Within optB88-vdW//rev-vdW-DF2, the reaction Si(CH₃)₂(CHCH₂)* → Si(CH₃)₂* + CH₂CH* on Al/Cu-terminated θ-CuAl₂(101) (remark: not checked against measurements) is found to have a reaction energy (each species adsorbed separately) of 0.16 eV. the rupture of the Si–N linkage of Si(NHSiH₃)₂F–NHSiH₃ (a molecular model of silicon nitride) by H₃PO₄ and H₃O⁺ acting together in water (3 extra explicit H2O, [preassociated etchant] = 1 M, associative mechanism) was studied in LC-ωPBE-D3(BJ)/SMD//B3LYP-D4 (remark: this method missed its lab check; the change with temperature is unreliable; ωB97M-V's Si-N barriers are far below those from measured etch rates), where its log10 of the Eyring rate per bond in s⁻¹ (80 °C, 1 mol/L of preassociated etchant) equals 7.2 and its log10 of the Eyring rate per bond in s⁻¹ (160 °C, 1 mol/L of preassociated etchant) equals 6.4. Within ωB97M-V/SMD//B3LYP-D4, the aqueous cleavage of the Si-Si bond of Si(OSiH3)2(SiH3)-SiH3 (a cluster model of silicon under its native oxide) by F⁻ (3 further explicit waters, etchant at 1 mol/L, associative path) (remark: this method missed its lab check) is found to have a Gibbs energy of the third transition state relative to the separated reactants (Si-O forms, 25 °C) of 55.0 kJ/mol and a Gibbs energy of the third intermediate relative to the separated reactants (with the bond broken and a new group on the center, 25 °C) of 52.7 kJ/mol. the TiN/Al₀.₆₇Sc₀.₃₃N/TiN stack in short circuit ((0001)-oriented wurtzite film, Ti-terminated (111) electrodes) (8 cation planes thick, ordered alloy with zigzag chains of the rarer cation, rock-salt TiN strained to fit the film, abrupt single-domain model, with Sc in place of all the outermost cations at its top interface, polarized away from the top interface) was studied in r²SCAN+rVV10 (remark: not checked against measurements; the electrode is strained by up to 5.6%), where its out-of-plane strain in the film's middle (relative to the bulk at the same in-plane lattice) equals 1.3 %. A Zn atom (bonded to 4 O; 3.73 Å from the defect) at interstitial H (charge -1; as H on metal; nearest metals Zn at 1.6 Å, Zn at 1.7 Å, In at 3.0 Å, Zn at 3.0 Å and In at 3.1 Å) in amorphous indium-zinc oxide (1:3 In:Zn) was studied in HSE06 on r²SCAN geometries (remark: such values missed their lab check; a learned potential made the glass; the structure isn't a minimum in HSE06; usually not the lowest form at this charge), where its quadrupole coupling C_Q of ⁶⁷Zn equals 23.1 MHz. an antimony adatom on copper (100) (unreacted with the surface) was studied in GGA-PBEsol (remark: the same calculation in r2SCAN+rVV10 missed its lab check), where its binding energy against the free atom (positive if bound) equals 4.02 eV. Within HSE06 on r²SCAN geometries, 4H-SiC (P63mc) with V on 6.25% of the Si sites (3.0×10²¹ cm⁻³) (periodic array of neutral dopants, site beside 4 C (quasi-cubic), at the undoped r2SCAN lattice, no spin-orbit coupling) (remark: not checked against measurements) is found to have a magnetic moment per dopant of 1 μB, a magnetic moment on V of 1.04 μB and a magnetic moment on V's neighbors of -0.15 μB. Within optB86b-vdW on r²SCAN geometries, Ga(N) in tetragonal Nb₄N₃ [I4/mmm] (lowest of the nonequivalent sites, elemental-reference or zero-vacancy-energy bounds for the rich limits, equilibrium with other compounds disregarded) (remark: not checked against measurements) is found to have a solution energy (Nb-rich, Ga from bulk Ga) of 3.73 eV and a solution energy (N-rich, Ga from bulk Ga) of 6.41 eV. an N vacancy with added 2 H near the interface of pseudomorphic Al0.25Ga0.75N on GaN(0001) (Ga-face GaN(0001)/Al₀.₂₅Ga₀.₇₅N, interface no. 1, 1.6 Å on the GaN side) was studied in HSE (remark: one site in one model; the passivant doesn't stay bonded at the defect; its depth differs with its charge; not checked against measurements), where its binding energy (positive if bound) relative to 2 separate atoms of interstitial H 5.3 Å into the GaN (Fermi level at the VBM of GaN) equals -0.59 eV. The oxygen monovacancy (V_O) in monoclinic zirconium oxide [P2₁/c] (+2 charged defect at the triply coordinated oxygen position) was studied in r²SCAN + T-matrix (remark: not checked against measurements; the defect's scattering is probably a little low; a charged defect's resonance can depend on the cell's size; the host's anharmonic force constants fit less well than usual; a lower structure may have been missed; this charge state may not be the stable one), where its lowest resonant phonon-scattering frequency (sharp or broad, from the scattering phase shifts) equals 8.2 THz. Within ωB97M-V/SMD//B3LYP-D4, the third saddle point on the path by which the HF₂⁻ anion cleaves the Si–N bond of the silicon nitride model compound Si(OH)₃-NHSiH₃ in water (2 further explicit waters, etchant at 1 mol/L, associative path; at this point: Si-N breaks) is found to have a Si-N Wiberg bond order (bond to the leaving group) of 0.20, an intrinsic atomic orbital charge on the central Si of 1.93 e and an intrinsic atomic orbital charge on the leaving N of -0.99 e. Within GGA-PBEsol, the band of the antisymmetric Ti-O stretch of O bonded to C and Ti (mixed with the O-C stretch of CH3 bonded to O; one mode per cell) at the reacting site after the step Hf-O-H* + Ti(OMe)4 → Hf-O-Ti(OMe)3* + MeOH (earlier: HfCl4 binds at O-H and loses Cl as HCl, then H2O replaces the grafted group's Cl with OH, releasing HCl (three times)) on Q³ α-cristobalite SiO₂(101) surface (4.9 SiOH nm⁻²) (cell covering 1.6 square nanometres) (remark: such values missed their lab check in r2SCAN+rVV10; the product may have lower forms) is found to have a harmonic wavenumber of 639 cm-1. Within r²SCAN+rVV10, the reaction Si-O + NH3 → Si-NH2 + H-O of one molecule with one Si-O bond in non-crystalline Y₂Si₂O₇ (at one typical 1.67 Å bond of the attacked SiO4 unit, leaving O shared by 2 Si with a bond angle of 123°, product-state values) (remark: a learned potential made the glass; other bonds change too) is found to have a distance from the attacked Si to the leaving O of 3.26 Å, a distance from the attacked Si to the molecule's N of 1.79 Å, a distance from the molecule's N to the transferred H of 3.33 Å and a distance from the leaving O to the transferred H of 0.98 Å. Si-terminated C49-TiSi₂(021) with Ru in place of one Si atom 5.1 Å below the surface (axes a < c < b) was studied in RPBE on rescaled rev-vdW-DF2 geometries (remark: the same calculation in rev-vdW-DF2 missed its lab check on pure metals; the real surface would probably be partly covered by its own adatoms), where its substitution energy (Ru taken from solid Ru, Si returned to solid Si) equals 0.70 eV. Ba on Hf's site next to interstitial Cu in monoclinic HfO2 [P21/c] (in its lowest form at each charge) was studied in r²SCAN (remark: not checked against measurements), where its transition level above valence band (-1/-3) equals 4.33 eV, its pressure coefficient of the transition level's height above the valence band (-1/-3) equals 31 meV/GPa and its pressure coefficient of the transition level's depth below the conduction band (-1/-3) equals -25 meV/GPa. Iridium diffusion via vacancies in cubic RhAl (rhodium aluminide) [Pm3̄m] (substitutional on the Rh site, paired with V_Rh) was studied in r²SCAN (remark: this method missed its lab check), where its activation energy of diffusion at a fixed vacancy concentration equals 4.30 eV.